First-principles data

| compound | space group | case | functional | remark | energy of formation [eV] |
|---|---|---|---|---|---|
| Sn₃Ge₄S₃Te₄ | #8 | S_{Te}[0] (site 3 of 4), 42-atom cell, μ_i = μ_i(pure element) | HSE06 hybrid DFT | doubtful: it includes the strain energy of another functional's geometry | -0.16 |
| Zr₄IrGa | #97 | Bᵢ[0], 24-atom cell, μ_i = μ_i(pure element) | PET-OMAD-S (machine-learned potential) | - | 0.13 |